the bond scission of adsorbed Zn(C2H5)Cl that gives Zn(C2H5)* and Cl* on rhodium (111) was studied in RPBE//rev-vdW-DF2 (remark: no saddle, as the path falls straight to the products; a reactant or product has no intact minimum), where its maximum energy along the proposed reaction path, relative to the gas-phase reactant equals -0.59 eV.
A full inhibitor layer of CF3COOH (bound by CF3COOH → C2OF3* + O* + ½ H2) on clean (110) facet of W (1.48 nm² surface unit cell, packing density 3.4 molecules/nm²) was studied in r2SCAN+rVV10 (remark: this method missed its lab check on layers' densities and losses; the first product reacted further), where its average ΔE of reaction per molecule equals -4.19 eV and its reaction energy for re-adsorption of the most weakly bound molecule equals -3.62 eV.
rhombohedral Pd4Lu3 (R-3, No. 148) (r²SCAN geometry) was studied in HSE06, where its ballistic-limit conductance per cross-sectional area, current crossing the (0001) plane equals 0.319 ×10¹⁵ S/m², its ballistic-limit conductance per cross-sectional area, current crossing the (10-10) plane equals 0.337 ×10¹⁵ S/m², its ballistic-limit conductance per cross-sectional area, current crossing the (11-20) plane equals 0.342 ×10¹⁵ S/m² and its ballistic-limit conductance per cross-sectional area, current crossing the (10-11) plane equals 0.327 ×10¹⁵ S/m².
Within r²SCAN, an O vacancy holding one H in amorphous InGaZnO4 (charge +1, with H bonded to In at 1.81 Å, In at 2.21 Å, and 2.70 Å from the nearest O) (remark: a learned potential made the glass; this method's wavenumbers just missed their lab check) is found to have a wavenumber of the stiffest harmonic H mode of 1430 cm⁻¹ and a net atomic charge of H from Bader analysis of -0.45 e.
ring cleavage of surface-bound cyclo[CCH(O)CCHCHCH] to give the open-chain species CCHCHCHCCHO* on Mo(111) was studied in RPBE//rev-vdW-DF2 (remark: not checked against measurements), where its ΔE of reaction with adsorbates at infinite separation equals -0.37 eV.
A free-standing [111] nanowire (d = 0.98 nm) of cubic CoSi (P2_13, No. 198) (periodic Co27Si27 cell of 54 atoms, current parallel to the wire, at 300 K) was studied in r²SCAN (remark: not checked against measurements; partly reconstructed from the ideal cut; magnetic here, unlike the bulk, perhaps spuriously; the k-mesh may miscount a channel), where its G_ball equals 0.951 G₀, its area-normalized ballistic conductance equals 0.0984 ×10¹⁵ S/m², its ballistic conductance per unit area relative to bulk equals 1.46, its (σ/τ)/(σ/τ)_bulk at equal constant τ equals 1.16 and its majority-spin fraction of the ballistic conductance equals 91 %.
Within PW6B95-D3(BJ)//ωB97X-D3(BJ), the gas-phase reaction Hf(MeCp)2(CH3)2 + Si(NH2)4 → Hf(NHSi(NH2)3)(MeCp)(CH3)2 + MeCpH (second reactant: a molecular model of an amino group; surface modeled: silicon nitride; MeCpH: 1-methylcyclopentadiene) (remark: not checked against measurements; the new group bends back onto the metal, which a surface may not allow) is found to have a molar reaction enthalpy ΔrH at T = 298 K of 45.4 kJ/mol.
Within CCSD(T)//PBE0-D3(BJ), the gas-phase reaction Mo(CO)5(SMe2) → Mo(CO)4(SMe2) + CO is found to have an enthalpy of bond dissociation at 298 K of 147.2 kJ/mol.